Q: What does rev-vdW-DF2 give for an ordered monolayer of the phosphonic acid C8H19O3P (R-PO(OH)2 → RPO3H* + H*, R = octyl, H* on a surface anion) on pristine GaN(10-10) (areal density 4.06 nm⁻², 2-molecule supercell) (remark: not checked against measurements; protons moved, so the layer isn't quite the equation's product)?
A: The reaction energy per molecule relative to the uncoated surface and gas-phase molecules (negative = favorable) is -4.84 eV and the area-normalised energy of reaction between the uncoated substrate and the vapour (negative when exothermic) is -19.6 eV/nm².

Task: estimate the optB88-vdW on rev-vdW-DF2 geometries result for an ordered monolayer of the thiol C12H10S (R-SH → RS* + ½ H2, R = biphenyl-4-yl) on clean nickel (111) surface (areal density 4.81 nm⁻², 2-molecule supercell) (remark: not checked against measurements).
Answer: reaction energy per molecule relative to the uncoated surface and gas-phase molecules (negative = favorable) -2.45 eV

Task: estimate the BEEF-vdW on rev-vdW-DF2 geometries result for an ordered monolayer of the carboxylic acid C11H5F17O2 (R-COOH → RCOO* + ½ H2, R = 1H,1H,2H,2H-perfluorodecyl) on pristine RuAl(110) (areal density 2.28 nm⁻², 2-molecule supercell) (remark: not checked against measurements; r2SCAN+rVV10's magnetism here may be an artefact).
Answer: reaction energy per molecule relative to the uncoated surface and gas-phase molecules (negative = favorable) -1.82 eV and work function of the unfunctionalized surface 4.92 eV

Q: What does r²SCAN+rVV10 on rev-vdW-DF2 geometries give for an ordered monolayer of the sulfonic acid C4H10O3S (R-SO3H → RSO3* + H*, R = butyl, H* on a surface anion) on bare tetragonal SrTiO3(001), TiO2-ended (areal density 4.95 nm⁻², 3-molecule supercell) (remark: not checked against measurements)?
A: The reaction energy per molecule relative to the uncoated surface and gas-phase molecules (negative = favorable) is -2.56 eV.

Q: What does r²SCAN+rVV10 on rev-vdW-DF2 geometries give for an ordered monolayer of the carboxylic acid C8H8O2 (R-COOH → RCOO* + ½ H2, R = benzyl) on clean tungsten (110) surface (areal density 4.72 nm⁻², 2-molecule supercell) (remark: not checked against measurements; a carboxylate has bent over, and binds through its carbon too)?
A: The reaction energy per molecule relative to the uncoated surface and gas-phase molecules (negative = favorable) is -2.79 eV.

Q: What does BEEF-vdW on rev-vdW-DF2 geometries give for an ordered monolayer of the phosphonic acid C12H27O3P (R-PO(OH)2 → RPO3H* + H*, R = dodecyl, H* on a surface anion) on bare monoclinic ZrO2(001) (3.73 molecules per nm², 1 per cell) (remark: not checked against measurements; the surface may rebuild to a lower form; includes a rearrangement of the surface)?
A: The reaction energy per molecule relative to the uncoated surface and gas-phase molecules (negative = favorable) is -3.16 eV.

Q: What does r²SCAN+rVV10 on rev-vdW-DF2 geometries give for an ordered monolayer of the phosphonic acid C11H25O4P (R-PO(OH)2 → RPO3H* + ½ H2, R = 11-hydroxyundecyl) on pristine TiN(100) (areal density 4.48 nm⁻², 2-molecule supercell) (remark: not checked against measurements)?
A: The reaction energy per molecule relative to the uncoated surface and gas-phase molecules (negative = favorable) is -4.40 eV and the work function of the unfunctionalized surface is 2.78 eV.

Task: estimate the rev-vdW-DF2 result for an ordered monolayer of the carboxylic acid C9H18O2 (R-COOH → RCOO* + ½ H2, R = octyl) on pristine ZrN(100) (areal density 3.82 nm⁻², 2-molecule supercell) (remark: not checked against measurements).
Answer: reaction energy per molecule relative to the uncoated surface and gas-phase molecules (negative = favorable) -3.50 eV, area-normalised energy of reaction between the uncoated substrate and the vapour (negative when exothermic) -13.4 eV/nm² and work function of the unfunctionalized surface 2.73 eV

Q: What does r²SCAN+rVV10 on rev-vdW-DF2 geometries give for an ordered monolayer of the thiol C6H5F9S (R-SH → RS* + H*, R = 1H,1H,2H,2H-perfluorohexyl, H* on a surface anion) on bare rutile SnO2(110) (1.86 molecules per nm², 2 per cell) (remark: not checked against measurements; sensitive to the slab's thickness)?
A: The reaction energy per molecule relative to the uncoated surface and gas-phase molecules (negative = favorable) is -2.68 eV.

Task: estimate the optB88-vdW on rev-vdW-DF2 geometries result for an ordered monolayer of the alcohol C8H18O (R-OH → RO* + H*, R = octyl, H* on a surface anion) on bare ZnO(10-10) in the wurtzite structure (areal density 2.98 nm⁻², 1-molecule supercell) (remark: not checked against measurements).
Answer: reaction energy per molecule relative to the uncoated surface and gas-phase molecules (negative = favorable) -2.28 eV

Q: What does BEEF-vdW on rev-vdW-DF2 geometries give for an ordered monolayer of the phosphonic acid C11H26NO3P (R-PO(OH)2 → RPO3H* + ½ H2, R = 11-aminoundecyl) on clean rhodium (111) surface (areal density 4.6 nm⁻², 2-molecule supercell) (remark: not checked against measurements)?
A: The reaction energy per molecule relative to the uncoated surface and gas-phase molecules (negative = favorable) is -1.78 eV and the work function of the unfunctionalized surface is 5.36 eV.

Q: What does optB88-vdW on rev-vdW-DF2 geometries give for an ordered monolayer of the alkene C10H20 (C-H* + R-CH=CH2 → C-CH2CH2R*, R = octyl) on diamond(111) fully terminated by H, one H per top-layer C atom (areal density 3.65 nm⁻², 1-molecule supercell) (remark: not checked against measurements)?
A: The reaction energy per molecule relative to the uncoated surface and gas-phase molecules (negative = favorable) is -1.12 eV.

Q: What does rev-vdW-DF2 give for an ordered monolayer of the amine C12H27N (R-NH2 → RNH2*, R = dodecyl) on clean tantalum (110) surface (areal density 3.72 nm⁻², 2-molecule supercell) (remark: not checked against measurements)?
A: The reaction energy per molecule relative to the uncoated surface and gas-phase molecules (negative = favorable) is -1.98 eV, the area-normalised energy of reaction between the uncoated substrate and the vapour (negative when exothermic) is -7.4 eV/nm² and the work function of the unfunctionalized surface is 5.06 eV.

Q: What does optB88-vdW on rev-vdW-DF2 geometries give for an ordered monolayer of the amine C8H19N (R-NH2 → RNH2*, R = octyl) on bare (0001) surface of θ-TaN ending in an Ta layer (areal density 4.48 nm⁻², 1-molecule supercell) (remark: not checked against measurements; the uncoated surface has a lower, rebuilt form)?
A: The reaction energy per molecule relative to the uncoated surface and gas-phase molecules (negative = favorable) is -1.97 eV.

Q: What does BEEF-vdW on rev-vdW-DF2 geometries give for an ordered monolayer of the carboxylic acid C7HF5O2 (R-COOH → RCOO* + H*, R = pentafluorophenyl, H* on a surface anion) on bare α-Al2O3(0001) (2.56 molecules per nm², 1 per cell) (remark: not checked against measurements)?
A: The reaction energy per molecule relative to the uncoated surface and gas-phase molecules (negative = favorable) is -2.40 eV.

Q: What does BEEF-vdW on rev-vdW-DF2 geometries give for an ordered monolayer of the carboxylic acid C12H24O2 (R-COOH → RCOO* + ½ H2, R = undecyl) on clean silver (111) surface (areal density 3.97 nm⁻², 2-molecule supercell) (remark: not checked against measurements)?
A: The reaction energy per molecule relative to the uncoated surface and gas-phase molecules (negative = favorable) is -0.56 eV and the work function of the unfunctionalized surface is 4.64 eV.